CsGeBrCl2 (space group Pna21) by DFT-r2SCAN -> formation enthalpy -1.41 eV per atom